Calculated properties

At the HSE06+D3(BJ) level, As<sub>3</sub>Cl<sub>3</sub>S<sub>2</sub>Se (space group R3) shows a calculated band gap of 1.81 eV.
According to GW (G0W0 from r2SCAN), Cd<sub>6</sub>S<sub>2</sub>Se<sub>3</sub>Te (space group Cm) (+0.8% biaxial strain in the (001) plane) has a calculated band gap of 1.31 eV.